When cadmium substituting for zinc (Cd_Zn) in zincite (zinc oxide) (uncharged defects at 1E20/cm3, mean over crystal directions) is calculated with HSE06 (partly with r2SCAN force constants) + T-matrix and Boltzmann transport (remark: the same calculation in r2SCAN missed its lab check), the phononic thermal conductivity k_ph at 200 K is 59.1 W m⁻¹ K⁻¹, the phononic thermal conductivity k_ph at 400 K is 28.4 W m⁻¹ K⁻¹ and the phononic thermal conductivity k_ph at 600 K is 18.3 W m⁻¹ K⁻¹.
We ran PBEsol on silver substituting for molybdenum (Ag_Mo) in tetragonal molybdenum disilicide (remark: not checked against measurements) and found that its lowest principal value of the force dipole tensor (positive when it dilates the crystal) is 4.8 eV, its second-largest principal component of the elastic dipole tensor (positive if the defect expands the lattice) is 9.0 eV and its elastic dipole tensor, max. principal value (> 0 for expansion) is 9.0 eV.
We ran r2SCAN+rVV10 on Hf0.5Zr0.5O2 in the monoclinic P21/c phase, Al substituting on 12.5% of cation sites and F on 6.25% of anion sites (zero stress, one Hf14Zr14Al4O60F4 special quasirandom structure (SQS)) and found that its ECN of Al is 5.1, its mean bond distance of Al to its bonded neighbours is 1.880 Å, its ECN of Hf is 6.5, its mean bond distance of Hf to its bonded neighbours is 2.118 Å, its ECN of Zr is 6.4 and its mean bond distance of Zr to its bonded neighbours is 2.124 Å.
We ran HSE06 on r2SCAN geometries on an In atom (neighbours O at 2.06, 2.10, 2.13, 2.14 and 2.36 Å; nearest metal In at 3.35 Å; 5.59 Å from the defect) at an O vacancy holding one H (charge 0; as H on metal; the missing O was bonded to 1 In, 1 Ga and 1 Zn; nearest metals Ga at 1.9 Å, In at 2.0 Å, Zn at 2.3 Å, In at 2.8 Å and Ga at 3.0 Å) in amorphous indium gallium zinc oxide with an atomic ratio of In:Ga:Zn = 3:2:1 (remark: not checked against measurements; a learned potential made the glass; it may ionize in a larger cell; this method's Ga and In couplings were 30 to 70% too small in two measured radicals; the isotropic part lacks core polarization; this form is never the stable one in HSE06) and found that its ¹¹⁵In Fermi contact hyperfine coupling is 95.0 MHz, its A_min(¹¹⁵In) (hyperfine principal value of smallest magnitude) is 94.0 MHz, its ¹¹⁵In A-tensor principal value (middle by absolute value) is 94.0 MHz and its ¹¹⁵In hyperfine coupling tensor principal component (largest in magnitude) is 98.0 MHz.
When silicon substituting for nitrogen (Si_N) in wurtzite aluminum nitride (charge +1, spin 1, about Cs symmetry, nucleus: Al with 3 N at 1.84 to 1.87 Å and 1 Si at 2.31 Å, 2.31 Å from the atom with the most spin, mean of 2 alike) is calculated with HSE06, the aluminum-27 nuclear quadrupole coupling eQV_zz/h is 9.33 MHz, the quadrupolar asymmetry parameter η_Q is 0.42, the spin-up minus spin-down electron count in the atom's Voronoi cell is 0.126 electrons, the s-orbital spin population in the atom's PAW sphere is 0.008 electrons, the integrated p spin density inside the atomic PAW sphere is 0.037 electrons and the d-orbital spin population in the atom's PAW sphere is 0.016 electrons.
When wurtzite-type GaN with boron substituted on 4.17% of the cation sites ((0001) film, in-plane biaxial strain -3%, a single quasi-random Ga46B2N48 configuration) is calculated with r2SCAN+rVV10, the cell volume normalised by the number of cation sites is 21.07 Å3, the c/a ratio is 1.705, the mean wurtzite u value is 0.3688 and the (σ_xx + σ_yy)/2 with z along the plane normal, tensile positive is -15.5 GPa.
We ran transition-state theory on r2SCAN+rVV10 on the reaction O-H* + Hf(NO3)4 → O-Hf(NO3)3* + HNO3 on amorphous Ta2O5 with 4.7 OH per 100 Å² of surface (1.27 nm² surface unit cell, gas-phase pressure of 10 Pa) (remark: this method missed its lab check on sticking probabilities; one patch of a glass that a learned potential made; the saddle may be that of another motion; the slab has a lower form) and found that its Arrhenius activation energy E_a with the adsorbed state as initial state, T = 250 °C is 1.38 eV, its log10 of the frequency factor for reaction of the adsorbed molecule in s⁻¹ at 250 °C is 13.9, its log10 k_fwd (k_fwd in s⁻¹, adsorbed reactant) at 250 °C is 0.7, its log10 of the reverse rate constant in s⁻¹ at 250 °C is 11.8 and its log10 γ (γ = reaction probability per collision) at 250 °C is 0.0.
When an O atom (in CH2O2; bonded to H and C) of reacted HCOOH (inserted into a surface Si-Si bond) on Cl-terminated Si(100)-(2×1) (one Cl per dimer atom) (at a coverage of 0.85/nm²) is calculated with r2SCAN ΔSCF on r2SCAN+rVV10 geometries (remark: not checked against measurements; other products may be lower), the O 1s core-electron binding energy shift (ΔCEBE) relative to the O with bonded neighbours H and C in HCOOH vapour is -2.23 eV, the initial-state part of the O 1s shift (relative to O bonded to H and C in gaseous HCOOH) is 0.16 eV and the final-state (screening) part of the O 1s shift (relative to O bonded to H and C in gaseous HCOOH) is -2.39 eV.